crystal  system  functional  remark  result
a-InGaZnO (In:Ga:Zn = 3:2:1)  O atom (bonded to 1 In, 1 Ga and 2 Zn; 3.10 Å from the defect) at interstitial H (charge +1; as a hydroxyl; nearest metals Ga at 2.2 Å, Ga at 2.4 Å, Zn at 2.5 Å, In at 3.0 Å and In at 3.0 Å)  HSE06 on r2SCAN geometries  such values missed their lab check; a learned potential made the glass  nuclear quadrupole coupling constant C_Q of ¹⁷O -4.59 MHz
the sublimation 1/2 Al2(C6H14NO)2(Me)4(s) → AlC8H20NO(g) (C6H14NO has SMILES CC(C)N([O-])C(C)C)  molecular crystal, space group P-1, 1 formula unit per primitive cell  rev-vdW-DF2  this method missed its lab check on differences between like compounds; this functional's sublimation energies depend on the pseudopotentials  sublimation energy excluding zero-point and thermal contributions 146.8 kJ/mol; enthalpy of sublimation at 298 K 141.8 kJ/mol
surface-hydroxylated anatase TiO₂(001) (4.7 OH_t/nm²)  N atom (bonded to 2 C and Si, and to Ti of the surface) of intact adsorbed SiMe2(NMe2)2, adsorbate coverage of 0.78 per nm²  HSE06 ΔSCF on r2SCAN+rVV10 geometries  not checked against measurements; the real surface's full reconstruction is left out; at best metastable, as a reacted form is lower  N 1s core-level binding energy minus that of N bonded to 2 C and one Si in SiMe2(NMe2)2(g) 0.46 eV
single Cl atom inserted into amorphous Mo₂C  in one cell, at the highest saddle of the easiest endless path, with nearby atoms Mo 2.34, Mo 2.39, Mo 2.39, Mo 2.53, C 2.64, Mo 2.87 Å away, without zero-point energy  RPBE on rescaled r2SCAN geometries  not checked against measurements; the glass itself settled at a site, which makes this unsure; a site's energy may be too low, if the glass itself settled; a most stable site has a host atom moved to another place, and a lower one may have been missed; an unconverged hop may be higher; for H in metallic glasses such barriers are mostly above the measured ones; a learned potential made the glass  activation energy for diffusion 2.85 eV
α-cristobalite SiO2(101) with 4.9 single silanols per nm²  band of the Ru-C stretch of CH bonded to two C and Ru (mixed with the skeletal bend at C bonded to three C and Ru; skeletal bend at Ru bonded to five C and two O; one mode per cell) at the reacting site after the step O-H* + Ru(EtCp)(dmpd) → O-Ru(dmpd)* + EtCpH (dmpd = 2,4-dimethylpentadienyl), 1.6 nm² cell  r2SCAN+rVV10  such values missed their lab check in r2SCAN+rVV10; the product may have lower forms  harmonic frequency ω 462 cm-1; ω_harm (D in place of H) 417 cm-1
non-crystalline InGaZnO₄  O atom (neighbours Ga at 1.96 Å (which has 3 O), Ga at 2.04 Å (5 O), In at 2.16 Å (5 O), Zn at 2.32 Å (5 O), Zn at 2.47 Å (4 O); 2.73 Å from the defect) at an O vacancy holding one H (charge 0; as H on metal; the missing O was bonded to 3 In and 1 Zn; nearest metals Zn at 1.8 Å, In at 2.2 Å, In at 2.4 Å, In at 2.6 Å and Zn at 3.0 Å)  r2SCAN  not checked against measurements; a learned potential made the glass; it may ionize in a larger cell; this form is never the stable one in HSE06  isotropic component of the ¹⁷O hyperfine tensor -88.0 MHz; principal ¹⁷O hyperfine coupling constant of smallest magnitude -78.0 MHz; ¹⁷O hyperfine principal value (intermediate in magnitude) -78.0 MHz; ¹⁷O hyperfine principal value (largest in magnitude) -107 MHz
4H-carborundum  complex formed by a F-on-C substitution and a vanadium-on-Si substitution, 4H polytype, charge -1, spin 3/2, on the hexagonal site of Si and the quasi-cubic site of C, about Cs symmetry, nucleus: V with 1 F at 1.97 Å and 3 C at 2.04 to 2.13 Å, part of the defect and with the most spin  HSE06  transition-metal guests' couplings missed their lab check; the orbital term is left out, and may be large  Fermi contact contribution to the ⁵¹V hyperfine coupling -43.7 MHz; dipolar ⁵¹V hyperfine coupling T (A∥ = a_iso + 2T) 35.5 MHz
SiH₃CH₃* → SiH₂CH₃* + H* step on Ni/Si-terminated NiSi(111) carrying 0.6 preadsorbed 1,4-diisopropyl-1,4-diazabutadiene (iPr-dad) ligands per nm²  1.54 nm² cell, iPr-dad: 1,4-diisopropyl-1,4-diazabutadiene  r2SCAN+rVV10//rev-vdW-DF2  the same calculation in rev-vdW-DF2 missed its lab check on clean surfaces' barriers; the saddle is mainly another motion than the bond's breaking  transition-state energy relative to the separately adsorbed products 1.61 eV; transition-state energy relative to the gas-phase reactant -0.23 eV
amorphous In-Ga mixed oxide with a molar In-to-Ga ratio of 1:5  nearest metal to an H on metal at an O vacancy holding one H (charge +1)  LAK ΔSCF on r2SCAN geometries  not checked against measurements; a learned potential made the glass; some sites aren't minima in HSE06; some sites include a lasting rearrangement of the glass  site-to-site variation (1σ) in the Ga 2p core-level shift across the 24 sites where the atom in question is Ga 0.35 eV
amorphous Ga-Zn mixed oxide with a molar Ga-to-Zn ratio of 1:5  O atom (bonded to 1 Ga and 2 Zn; to 1 Ga and 3 Zn without the defect; 3.60 Å from the defect) at interstitial H (charge +1; as a hydroxyl; nearest metals Zn at 2.4 Å, Zn at 2.5 Å, Zn at 2.5 Å, Zn at 2.6 Å and Zn at 2.8 Å)  HSE06 on r2SCAN geometries  such values missed their lab check; a learned potential made the glass; includes a lasting rearrangement of the glass  nuclear quadrupole coupling constant C_Q of ¹⁷O 4.14 MHz
substitutional hydrogen on an oxygen site, H_O, in amorphous indium hafnium zinc oxide (In:Hf:Zn = 3:1:2)  mean across sites  DD-PBE0 + transition-state theory with r2SCAN prefactors  a learned potential made the glass; not checked against measurements  log10 k_hop(100 °C) in s⁻¹, minimum-E_a transfer of H from a metal cation to a lattice oxygen giving OH, charge state +1 -4.2; log10 k_hop(250 °C) in s⁻¹, minimum-E_a transfer of H from a metal cation to a lattice oxygen giving OH, charge state +1 0.8; log10 k_hop(400 °C) in s⁻¹, minimum-E_a transfer of H from a metal cation to a lattice oxygen giving OH, charge state +1 3.6
a-InGaZnO (In:Ga:Zn = 2:3:1)  O atom (bonded to 3 In; 1.49 Å from the defect) at interstitial H (charge +1; as a hydroxyl; nearest metals Ga at 2.3 Å, In at 2.6 Å, In at 2.7 Å, In at 2.9 Å and In at 2.9 Å)  HSE06 on r2SCAN geometries  such values missed their lab check; a learned potential made the glass  nuclear quadrupole coupling constant C_Q of ¹⁷O -4.70 MHz
the aqueous cleavage of the Si-N bond of SiH(OH)2-NHSiH3 (a cluster model of silicon nitride) by F⁻ with NH4⁺  3 further explicit waters, etchant at 1 mol/L, its parts already together, associative path  ωB97M-V/SMD//B3LYP-D4  this method missed its lab check; ωB97M-V's Si-N barriers are far below those from measured etch rates  gas-phase electronic component of the free-energy barrier at 25 °C -57.5 kJ/mol; implicit solvation term in ΔG‡ (25 °C) 48.7 kJ/mol; ΔZPVE term in ΔG‡ (25 °C) 6.2 kJ/mol; thermal enthalpy component of the free energy barrier at 25 °C -5.6 kJ/mol; −TΔS contribution to ΔG‡ at 25 °C 66.0 kJ/mol
ALD surface step Ir(CH₂CHCH₂)(CO)₃* + O* → Ir(CO)₃* + CH₂CH(CH₂)O* on Ir(111) with 7.4 nm⁻² of preadsorbed O  surface cell area 1.61 nm²  rev-vdW-DF2  the barrier may be far too high, as the path may not begin at the reactant's lowest pose; a lower path, on which other bonds change too, may exist; the barrier may be too low, as DFT didn't follow the whole path; a lower path may have been missed  Ir-C bond length in the transition state (breaking bond) 3.29 Å; C···O distance in the TS geometry (bond making) 2.49 Å; rigid-slab imaginary frequency at the first-order saddle point, given as a positive number 356 cm-1; net adsorbate charge at the transition state from Bader analysis -0.70 e; zero-point energy correction to the forward activation energy -0.17 eV
Rh(111) (clean surface)  surface Rh atom (bonded to 9 Rh, and to Ga of the adsorbate; level with the adsorbate-free surface's top heavy atom) beside intact adsorbed GaCl3, adsorbate coverage of 1.01 per nm²  r2SCAN+rVV10  at best metastable, as a reacted form is lower  shortest Rh–Rh bond length 2.65 Å; max. Rh-Rh bond distance 2.73 Å; bond length between surface Rh and adsorbate Ga 2.38 Å
a-InGaZnO (In:Ga:Zn = 3:1:1)  O atom (bonded to 1 In, 1 Ga and 1 Zn; 3.50 Å from the defect) at an O vacancy holding one H (charge -1; as H on metal; the missing O was bonded to 2 In and 2 Zn; nearest metals Zn at 1.7 Å, Zn at 1.9 Å, In at 2.4 Å, Zn at 2.5 Å and Ga at 3.2 Å)  HSE06 on r2SCAN geometries  such values missed their lab check; a learned potential made the glass; it may ionize in a larger cell; metals trap two of the electrons, and in HSE06 such forms are almost never as stable as charge +1; includes a lasting rearrangement of the glass  nuclear quadrupole coupling constant C_Q of ¹⁷O 4.86 MHz